First-principles data

1. TiNbB2 (Amm2), Mg substituting for Ti, 1 in 7: r2SCAN+D3(BJ) substitution energy 2.73 eV
2. BGa<sub>2</sub>P<sub>3</sub> (Cc), substitutional S on the P site (site 2 of 3), 1 in 18: optB88-vdW (remark: doubtful: it includes the strain energy of another functional's geometry) substitution energy 0.42 eV
3. AlC<sub>2</sub>HfTa<sub>2</sub> (P-6m2), substitutional Ga on the Al site (next to 6 Al and 6 Ta), 1 in 6: PET-MAD-S 1.6 (machine-learned potential) substitution energy 0.09 eV
4. cubic Ag<sub>2</sub>O, substitutional F on the O site, 1 in 8: PW91 (remark: doubtful: it includes the strain energy of another functional's geometry) substitution energy -0.41 eV
5. BaCl<sub>2</sub>F<sub>2</sub>Sr (Imma), substitutional I on the Cl site (9-fold site), 1 in 8: LAK (remark: doubtful: it includes the strain energy of another functional's geometry) substitution energy 1.87 eV
6. Hf<sub>3</sub>N<sub>4</sub>Ti (Pm-3m), substitutional C on the N site (next to 4 Hf and 2 Ti), 1 in 16: MACE-MPA-0 (machine-learned potential) substitution energy 1.28 eV
7. C<sub>2</sub>SiW (R3m), substitutional vanadium on the W site, 1 in 7: AM05 (remark: doubtful: it includes the strain energy of another functional's geometry) substitution energy -0.87 eV
8. GeSi (P3m1), substitutional Sn on the Ge site (site 2 of 6), 1 in 18: PET-OMat-S+D3(BJ) (machine-learned potential) substitution energy 0.42 eV
9. CCdSiTe (P3m1), substitutional Al on the Si site, 1 in 9: PET-OMAD-S (machine-learned potential) substitution energy -0.39 eV
10. β-tin Si, substitutional In dopant, 1 in 48: PET-OMAD-S (machine-learned potential) substitution energy 0.79 eV
11. Hg<sub>2</sub>Se<sub>3</sub>Te<sub>3</sub>Zn<sub>4</sub> (P3m1), substitutional Sb on the Te site (site 2 of 3), 1 in 9: GGA-PBEsol substitution energy 1.01 eV
12. MnS (I-4m2), substitutional Zn on the Mn site, 1 in 16: GGA-PBE substitution energy -0.18 eV
13. C<sub>2</sub>HfTi (P4/mmm), substitutional B on the C site (next to 2 Hf and 4 Ti), 1 in 16: SevenNet-0 (machine-learned potential) substitution energy 0.95 eV
14. O<sub>9</sub>Pb<sub>3</sub>Ti<sub>2</sub>Zr (P4mm), substitutional Ga on the Pb site (site 2 of 3), 1 in 6: SevenNet-0 (machine-learned potential) substitution energy 0.62 eV
15. InO<sub>7</sub>ScSi<sub>2</sub> (C2), substitutional Pb on the In site, 1 in 4: r²SCAN (remark: doubtful: it includes the strain energy of another functional's geometry) substitution energy 2.58 eV
16. As<sub>5</sub>Ga<sub>6</sub>Sb (R3), substitutional Al on the Ga site (site 3 of 4), 1 in 12: PBE+D3(BJ) (remark: doubtful: it includes the strain energy of another functional's geometry) substitution energy -0.22 eV
17. ZrTi3N4 (Pm-3m), Mo substituting for Zr, 1 in 4: PET-OMAD-S (machine-learned potential) substitution energy 2.88 eV
18. AuC<sub>2</sub>KN<sub>2</sub> (R-3), substitutional Na on the K site (site 1 of 2), 1 in 6: GGA-PBEsol (remark: doubtful: it includes the strain energy of another functional's geometry) substitution energy 0.28 eV
19. AlAs<sub>3</sub>Ga<sub>2</sub> (Cm), substitutional Bi on the As site (next to 1 Al and 3 Ga), under -1% of biaxial strain in the (001) plane, 1 in 15: AM05 (remark: doubtful: it includes the strain energy of another functional's geometry) substitution energy 1.32 eV
20. ZrSnSe3Te (P3m1), In substituting for Sn, 1 in 4: SevenNet-l3i5 (machine-learned potential) (remark: doubtful: it includes the strain energy of another functional's geometry) substitution energy 0.07 eV
21. epsilon-CW<sub>2</sub>, substitutional N on the C site (site 1 of 2), 1 in 9: GGA-PBE substitution energy -0.04 eV
22. Mo<sub>4</sub>S<sub>6</sub>SeTe (Pm), substitutional Br on the S site (site 5 of 6), 1 in 12: LDA (remark: doubtful: it includes the strain energy of another functional's geometry) substitution energy 1.36 eV
23. AgInI4 (P-3m1), S substituting for I (site 3 of 4), 1 in 24: MACE-MPA-0 (machine-learned potential) (remark: doubtful: it includes the strain energy of another functional's geometry) substitution energy 0.04 eV
24. Al<sub>2</sub>N<sub>5</sub>Sc<sub>3</sub> (R-3m), substitutional Ga on the Al site, 1 in 8: GGA-PBEsol substitution energy 2.27 eV